V_O + 2 H near the a-Al2O3/a-InGa3Zn2O8 interface, 1.1 Å into the amorphous InGa3Zn2O8 from interface 1 by HSE06 (remark: one site in one model; shallow levels aren't counted; the passivant doesn't stay bonded at the defect; includes a wider rearrangement of the stack) → stable charge with the Fermi level at the VBM of amorphous InGa3Zn2O8 4 e, stable charge with the Fermi level at the CBM of amorphous InGa3Zn2O8 2 e